Computed values

crystal	symmetry	method	result
Y3RhPt2Zn2Sn	#38	r2SCAN	bare Drude plasma energy 3.45 eV; lowest bare plasma energy over all polarisations 2.64 eV; lowest-energy plasmon 13.64 eV; −ε_1/ε_2 at 633 nm 0.03; opaque-surface solar absorptance α_sol 42 %; luminous transmittance of a 10 nm thick film 33 %
Ca2YIn9	P4/mmm	r2SCAN	bare Drude plasma energy 6.30 eV; lowest bare plasma energy over all polarisations 6.13 eV; lowest-energy plasmon 11.72 eV; −ε_1/ε_2 at 633 nm 1.4; opaque-surface solar absorptance α_sol 21 %; luminous transmittance of a 10 nm thick film 21 %
Nb5Ge3B	#193	r2SCAN	bare Drude plasma energy 3.53 eV; lowest bare plasma energy over all polarisations 3.30 eV; lowest-energy plasmon 21.08 eV; opaque-surface solar absorptance α_sol 42 %; luminous transmittance of a 10 nm thick film 23 %; energy width ΔE of the hyperbolic window 0.00 eV
Ba2Zn4In3Ge	#115	r2SCAN	bare Drude plasma energy 4.42 eV; lowest bare plasma energy over all polarisations 3.00 eV; lowest-energy plasmon 10.78 eV; −ε_1/ε_2 at 633 nm 0.23; opaque-surface solar absorptance α_sol 38 %; luminous transmittance of a 10 nm thick film 28 %